## diamond cubic Si [Fd-3m], Te on Si's site next to a vacancy of Si, charge +1, spin 1/2, about Cs symmetry, nucleus: Si with 4 Si at 2.34 to 2.38 Å, 5.94 Å from the atom with the most spin, mean of 2 alike
PBEsol on HSE06 geometries results
net spin within the atom's Voronoi cell: 0.023 electrons